Crystal & System & Method & Remark & Result \\
\hline
F/α-cristobalite SiO$_2$(101) at a coverage of 4.9 nm⁻² & etch step (*O)2SiF2 + HF(g) → (*O)SiF3 + *OH (HF breaking the Si-O back bond; once the site has reacted with 1 HF), 1.63 nm² cell & HSE06-D3(BJ)//r2SCAN+rVV10 & - & theoretical gap between the highest occupied and lowest unoccupied levels of the thin slab before reaction, including surface states 8.18 eV; pre-reaction highest occupied energy level of the slab with respect to vacuum -10.19 eV; E$_{LUMO}$ − E$_{vac}$ of the slab before reaction -2.01 eV; theoretical thin-slab energy gap at the reaction saddle point, taking surface states into account 8.15 eV; theoretical bandgap of the thin slab with surface states in the adsorbed-product configuration 8.07 eV \\
(110)-oriented silicon in which every top surface atom carries one H atom & etch step (*Si)(*SiH)2SiH + HCl(g) → (*SiH)2SiHCl + *SiH (HCl breaking the Si-Si back bond), 1.25 nm² cell & HSE06-D3(BJ)//r2SCAN+rVV10 & its k-points omit Γ, so the gap may be too wide & theoretical gap between the highest occupied and lowest unoccupied levels of the thin slab before reaction, including surface states 2.51 eV; pre-reaction highest occupied energy level of the slab with respect to vacuum -5.54 eV; E$_{LUMO}$ − E$_{vac}$ of the slab before reaction -3.03 eV; theoretical thin-slab energy gap at the reaction saddle point, taking surface states into account 2.30 eV; theoretical bandgap of the thin slab with surface states in the adsorbed-product configuration 2.54 eV \\
Ge(100)-(2×1):H with one H per dimer atom & etch step (*Ge)2(*GeH)GeF + HF(g) → (*Ge)2GeF2 + *GeH2 (HF breaking the Ge-Ge dimer bond), 1.28 nm² cell & HSE06-D3(BJ)//r2SCAN+rVV10 & its k-points omit Γ, so the gap may be too wide & theoretical gap between the highest occupied and lowest unoccupied levels of the thin slab before reaction, including surface states 1.75 eV; pre-reaction highest occupied energy level of the slab with respect to vacuum -5.40 eV; E$_{LUMO}$ − E$_{vac}$ of the slab before reaction -3.65 eV; theoretical thin-slab energy gap at the reaction saddle point, taking surface states into account 1.65 eV; theoretical bandgap of the thin slab with surface states in the adsorbed-product configuration 1.83 eV \\
4H-SiC(0001) (rest of the surface covered with H) & reaction SiH3* + H* → SiH2* + H2(g) (elimination from an adsorbed fragment; the group's H leaves with the other site's H, and its Si atom bonds to that site) at two neighbouring top atoms (Si-SiH3 and Si-H), 0.98 nm² cell & HSE06-D3(BJ)//r2SCAN+rVV10 & its k-points omit Γ, so the gap may be too wide & theoretical gap between the highest occupied and lowest unoccupied levels of the unreacted thin slab (surface states included) 3.73 eV; vacuum-aligned highest occupied eigenvalue of the initial slab -6.53 eV; vacuum-referenced LUMO level of the slab prior to the reaction -2.80 eV; theoretical E$_{LUMO}$ − E$_{HOMO}$ of the thin slab in the TS configuration (surface states counted) 2.79 eV; theoretical E$_{gap}$ (thin slab, incl. surface states, after reaction, any gas product removed) 3.64 eV; post-reaction HOMO level of the slab relative to E$_{vac}$ (any gaseous by-product removed) -6.44 eV \\
(0001) face of beta-Si$_3$N$_4$ carrying 6.0 NH$_2$ and 6.0 NH groups per square nanometer & etch step (*N)2(*NH)Si(CF3) + HF(g) → (*N)2SiF(CF3) + *NH2 (HF breaking the Si-N back bond (to *NH)), 1.50 nm² cell & HSE06-D3(BJ)//r2SCAN+rVV10 & - & theoretical gap between the highest occupied and lowest unoccupied levels of the thin slab before reaction, including surface states 4.50 eV; pre-reaction highest occupied energy level of the slab with respect to vacuum -5.23 eV; E$_{LUMO}$ − E$_{vac}$ of the slab before reaction -0.74 eV; theoretical bandgap of the thin slab with surface states in the adsorbed-product configuration 4.50 eV \\
bare monoclinic ZrO$_2$(-111) slab & etch step CF3I(g) → CF3 (on 1 O and 1 Zr) + I (on 2 Zr) (CF3I breaking its C-I bond), 1.33 nm² cell & HSE06-D3(BJ)//r2SCAN+rVV10 & - & theoretical gap between the highest occupied and lowest unoccupied levels of the thin slab before reaction, including surface states 5.25 eV; pre-reaction highest occupied energy level of the slab with respect to vacuum -7.57 eV; E$_{LUMO}$ − E$_{vac}$ of the slab before reaction -2.32 eV; theoretical thin-slab energy gap at the reaction saddle point, taking surface states into account 2.87 eV; theoretical bandgap of the thin slab with surface states in the adsorbed-product configuration 3.96 eV \\
AlN(10-10) surface passivated with one fluorine atom on every top-layer aluminum and one hydrogen atom on every top-layer nitrogen & etch step *AlF + HF(g) → *AlF-F + H (on 1 N) (HF splitting its H-F bond), 0.93 nm² cell & HSE06-D3(BJ)//r2SCAN+rVV10 & - & theoretical gap between the highest occupied and lowest unoccupied levels of the thin slab before reaction, including surface states 6.05 eV; pre-reaction highest occupied energy level of the slab with respect to vacuum -9.18 eV; E$_{LUMO}$ − E$_{vac}$ of the slab before reaction -3.14 eV; theoretical bandgap of the thin slab with surface states in the adsorbed-product configuration 6.04 eV \\